We ran PBEsol on WTiSi2C4 (P3m1) (remark: doubtful: the cell is unstable against strain in DFT) and found that its elastic stiffness constant C11 is 374.0 GPa, its elastic stiffness constant C12 is 130.7 GPa, its elastic stiffness constant C13 is 125.5 GPa, its elastic stiffness constant C33 is 407.5 GPa and its elastic stiffness constant C44 is -17.29 GPa.
We ran SevenNet-0 (machine-learned potential) on TiNi2Si2 (I4/mmm) and found that its elastic stiffness constant C11 is 170.8 GPa, its elastic stiffness constant C12 is 221.1 GPa, its elastic stiffness constant C13 is 176.8 GPa, its elastic stiffness constant C33 is 235.8 GPa and its elastic stiffness constant C44 is 32.69 GPa.
We ran r2SCAN on MnCo3 (P-6m2) (remark: doubtful) and found that its elastic stiffness constant C11 is -197.6 GPa, its elastic stiffness constant C12 is 593.6 GPa, its elastic stiffness constant C13 is 102.5 GPa, its elastic stiffness constant C33 is 310.5 GPa and its elastic stiffness constant C44 is 3.45 GPa.
We ran SevenNet-0 (machine-learned potential) on CaAu2GaAl (I-4m2) and found that its elastic stiffness constant C11 is 57.41 GPa, its elastic stiffness constant C12 is 61.39 GPa, its elastic stiffness constant C13 is 68.26 GPa, its elastic stiffness constant C33 is 108.4 GPa and its elastic stiffness constant C44 is -101.0 GPa.
We ran PBEsol on MnRhNiGa (F-43m) (remark: doubtful: the cell is unstable against strain in DFT) and found that its elastic stiffness constant C11 is 175.8 GPa, its elastic stiffness constant C12 is 203.0 GPa and its elastic stiffness constant C44 is 113.0 GPa.
When PdCuIn4 (P4/mmm) is calculated with HSE06, the elastic stiffness constant C11 is 113.5 GPa, the elastic stiffness constant C12 is 46.77 GPa, the elastic stiffness constant C13 is 50.33 GPa, the elastic stiffness constant C33 is 125.6 GPa and the elastic stiffness constant C44 is 33.06 GPa.
When MoCuAl4 (P4/mmm) is calculated with EAM (force field) (remark: doubtful: it relaxed to a cell whose proportions differ from the given one's by over 8%), the elastic stiffness constant C11 is 57.92 GPa, the elastic stiffness constant C12 is 113.0 GPa, the elastic stiffness constant C13 is 70.82 GPa, the elastic stiffness constant C33 is 82.75 GPa and the elastic stiffness constant C44 is 10.96 GPa.
We ran MACE-MPA-0+D3(BJ) (machine-learned potential) on BiSbO4 (I4_1/a) (remark: doubtful: the cell is unstable against strain in DFT) and found that its elastic stiffness constant C11 is 200.5 GPa, its elastic stiffness constant C12 is 149.7 GPa, its elastic stiffness constant C13 is 87.95 GPa, its elastic stiffness constant C33 is 161.2 GPa and its elastic stiffness constant C44 is 26.28 GPa.
When MgVN2 (R-3m) is calculated with SevenNet-0 (machine-learned potential), the elastic stiffness constant C11 is 193.2 GPa, the elastic stiffness constant C12 is 129.9 GPa, the elastic stiffness constant C13 is 129.6 GPa, the elastic stiffness constant C33 is 293.9 GPa and the elastic stiffness constant C44 is -14.75 GPa.
We ran EAM (force field) on TaPd2Cu (I4/mmm) (remark: doubtful: it relaxed to a cell whose proportions differ from the given one's by over 8%) and found that its elastic stiffness constant C11 is 237.1 GPa, its elastic stiffness constant C12 is 244.5 GPa, its elastic stiffness constant C13 is 161.3 GPa, its elastic stiffness constant C33 is 233.3 GPa and its elastic stiffness constant C44 is 58.84 GPa.
When YVSe4 (I4_1/a) is calculated with PET-OMAD-S (machine-learned potential) (remark: doubtful: the cell is unstable against strain in DFT), the elastic stiffness constant C11 is 89.49 GPa, the elastic stiffness constant C12 is 55.98 GPa, the elastic stiffness constant C13 is 49.87 GPa, the elastic stiffness constant C33 is 85.74 GPa and the elastic stiffness constant C44 is 10.39 GPa.
When Fe2CoSi (I4/mmm) is calculated with SevenNet-0 (machine-learned potential), the elastic stiffness constant C11 is 341.8 GPa, the elastic stiffness constant C12 is 69.61 GPa, the elastic stiffness constant C13 is 207.5 GPa, the elastic stiffness constant C33 is 239.4 GPa, the elastic stiffness constant C44 is 126.0 GPa and the energy of mixing ΔE_mix (reference states: Fe3Si and Co3Si, both in space group Fm-3m) is 49.20 meV per atom.
We ran SevenNet-0 (machine-learned potential) on AgCu2Al (P4mm) (remark: doubtful: it relaxed to a cell whose proportions differ from the given one's by over 8%) and found that its elastic stiffness constant C11 is 113.2 GPa, its elastic stiffness constant C12 is 124.8 GPa, its elastic stiffness constant C13 is 109.2 GPa, its elastic stiffness constant C33 is 141.9 GPa and its elastic stiffness constant C44 is 47.76 GPa.
When Zr4CuGa (P4/mcc) is calculated with r2SCAN, the elastic stiffness constant C11 is 146.6 GPa, the elastic stiffness constant C12 is 101.4 GPa, the elastic stiffness constant C13 is 99.95 GPa, the elastic stiffness constant C33 is 100.0 GPa and the elastic stiffness constant C44 is 31.74 GPa.
When TiMoCoAl (F-43m) is calculated with MACE-MPA-0 (machine-learned potential), the elastic stiffness constant C11 is 202.5 GPa, the elastic stiffness constant C12 is 175.1 GPa and the elastic stiffness constant C44 is -15.54 GPa.
When V4SbSe8 (F-43m) is calculated with PET-OMat-S (machine-learned potential), the elastic stiffness constant C11 is 55.60 GPa, the elastic stiffness constant C12 is 47.70 GPa and the elastic stiffness constant C44 is -144.6 GPa.
We ran PBEsol on Cs3Ag2Cl3Br2 (I4/mmm) (remark: doubtful: the cell is unstable against strain in DFT) and found that its elastic stiffness constant C11 is 16.63 GPa, its elastic stiffness constant C12 is 26.53 GPa, its elastic stiffness constant C13 is 12.50 GPa, its elastic stiffness constant C33 is 38.05 GPa and its elastic stiffness constant C44 is 3.56 GPa.
When BaGa2Ge2 (P-3m1) is calculated with PET-OMAD-S (machine-learned potential) (remark: doubtful: the cell is unstable against strain in DFT), the elastic stiffness constant C11 is 80.66 GPa, the elastic stiffness constant C12 is 24.80 GPa, the elastic stiffness constant C13 is 35.89 GPa, the elastic stiffness constant C33 is 75.04 GPa and the elastic stiffness constant C44 is -9.99 GPa.
We ran PBEsol on ordered Rb0.5Li0.5Br (P4/nmm) (remark: doubtful: the cell is unstable against strain in DFT) and found that its elastic stiffness constant C11 is 16.32 GPa, its elastic stiffness constant C12 is 33.18 GPa, its elastic stiffness constant C13 is 4.88 GPa, its elastic stiffness constant C33 is 32.34 GPa and its elastic stiffness constant C44 is 4.63 GPa.
When VCoPtPd (I-4m2) is calculated with SevenNet-l3i5 (machine-learned potential), the elastic stiffness constant C11 is 196.4 GPa, the elastic stiffness constant C12 is 221.2 GPa, the elastic stiffness constant C13 is 162.4 GPa, the elastic stiffness constant C33 is 256.9 GPa and the elastic stiffness constant C44 is 71.57 GPa.
When BaSrPtGe (R3m) is calculated with SevenNet-l3i5 (machine-learned potential), the elastic stiffness constant C11 is 49.22 GPa, the elastic stiffness constant C12 is 24.29 GPa, the elastic stiffness constant C13 is 0.02 GPa, the elastic stiffness constant C33 is -0.06 GPa and the elastic stiffness constant C44 is -0.06 GPa.
When hexagonal SrNiO3 (P63/mmc) is calculated with PBEsol (remark: doubtful: the cell is unstable against strain in DFT), the elastic stiffness constant C11 is 185.3 GPa, the elastic stiffness constant C12 is 63.56 GPa, the elastic stiffness constant C13 is 43.02 GPa, the elastic stiffness constant C33 is 265.6 GPa and the elastic stiffness constant C44 is -18.74 GPa.
We ran PBEsol on MnFeAl2 (I-4m2) (remark: doubtful: the cell is unstable against strain in DFT) and found that its elastic stiffness constant C11 is 157.1 GPa, its elastic stiffness constant C12 is 177.4 GPa, its elastic stiffness constant C13 is 89.15 GPa, its elastic stiffness constant C33 is 226.5 GPa and its elastic stiffness constant C44 is 97.22 GPa.
We ran PET-OMat-S (machine-learned potential) on V7Cr (I4/mmm) and found that its elastic stiffness constant C11 is 193.5 GPa, its elastic stiffness constant C12 is 198.0 GPa, its elastic stiffness constant C13 is 135.8 GPa, its elastic stiffness constant C33 is 250.9 GPa and its elastic stiffness constant C44 is -3.03 GPa.
When Sc5FeZn4 (P4/mmm) is calculated with SevenNet-l3i5 (machine-learned potential), the elastic stiffness constant C11 is 112.0 GPa, the elastic stiffness constant C12 is 54.63 GPa, the elastic stiffness constant C13 is 69.42 GPa, the elastic stiffness constant C33 is 88.26 GPa and the elastic stiffness constant C44 is -74.29 GPa.
When Zr4NbZn5 (P4/mmm) is calculated with PET-MAD-S 1.6 (machine-learned potential) (remark: doubtful: the cell is unstable against strain in DFT), the elastic stiffness constant C11 is 111.1 GPa, the elastic stiffness constant C12 is 130.3 GPa, the elastic stiffness constant C13 is 111.0 GPa, the elastic stiffness constant C33 is 129.7 GPa and the elastic stiffness constant C44 is 47.94 GPa.
When NaICl2 (P6_3/mmc) is calculated with PET-MAD-S 1.6 (machine-learned potential), the elastic stiffness constant C11 is 19.19 GPa, the elastic stiffness constant C12 is 8.25 GPa, the elastic stiffness constant C13 is 15.39 GPa, the elastic stiffness constant C33 is 65.10 GPa and the elastic stiffness constant C44 is -1.70 GPa.
We ran SevenNet-0 (machine-learned potential) on Hf5Mn4Fe (P4/mmm) and found that its elastic stiffness constant C11 is 240.4 GPa, its elastic stiffness constant C12 is 133.4 GPa, its elastic stiffness constant C13 is 129.7 GPa, its elastic stiffness constant C33 is 227.8 GPa and its elastic stiffness constant C44 is -13.75 GPa.
When SnHg3Se4 (I-42m) is calculated with PBEsol (remark: doubtful: the cell is unstable against strain in DFT), the elastic stiffness constant C11 is 51.04 GPa, the elastic stiffness constant C12 is 44.51 GPa, the elastic stiffness constant C13 is 42.48 GPa, the elastic stiffness constant C33 is 53.08 GPa and the elastic stiffness constant C44 is -7.28 GPa.
When ordered K1.5Na0.5O (P-3m1) is calculated with PBEsol, the elastic stiffness constant C11 is 41.42 GPa, the elastic stiffness constant C12 is 9.83 GPa, the elastic stiffness constant C13 is 1.25 GPa, the elastic stiffness constant C33 is 1.80 GPa, the elastic stiffness constant C44 is 0.15 GPa and the maximum zone-centre phonon frequency ω_max of the modelled cell is 350.1 1/cm.